First-principles data

According to DFT-PBE, RuFe2Ni (P4/mmm) (at 5 GPa) has a volume strain εV of -4.234 %. At the DFT-PBEsol level, SrAl2ZrO6 (R32) (at 16 GPa) shows a volume strain εV of -7.023 %. At the DFT-PBE level, MgTe (P63mc) (at 3 GPa) shows a volume strain εV of -7.233 %. At the DFT-PBEsol level, TaNbN2 (P-6m2) (at 6 GPa) shows a volume strain εV of -1.630 %. At the DFT-PBEsol level, trirutile MgTa2O6 (at 4 GPa) shows a volume strain εV of -2.006 %. According to DFT (r2SCAN), PbCdS2 (I4/mcm) (at 6 GPa) has a volume strain εV of -8.141 %. According to DFT-PBE, WMoAl10 (P312) (at 16 GPa) has a volume strain εV of -9.913 %. At the DFT-PBE level, Cd2SeTe (P-6m2) (at 3 GPa) shows a volume strain εV of -4.926 %. At the DFT-PBEsol level, NbRu (P4/mmm) (at 20 GPa) shows a volume strain εV of -6.577 %. According to DFT (r2SCAN), CaAl2HfO6 (R32) (at 5 GPa) has a volume strain εV of -2.331 %. According to DFT (LDA), Mg2CdZnO4 (P3m1) (at 3 GPa) has a volume strain εV of -2.174 %. At the DFT-PBEsol level, α-GeTe (R3m) (at 1.5 GPa) shows a volume strain εV of -3.052 %. According to DFT (r2SCAN), Hf3Nb3C4 (P3m1) (at 16 GPa) has a volume strain εV of -7.173 %. At the DFT (r2SCAN) level, LiCdH2 (P4/mmm) (at 5 GPa) shows a volume strain εV of -9.010 %. At the rev-vdW-DF2 level, WAsBr (P-6m2) (at 2 GPa) shows a volume strain εV of -3.302 %. According to PBE+D3(BJ), WMoS2Se2 (P-6m2) (at 2 GPa) has a volume strain εV of -3.297 %.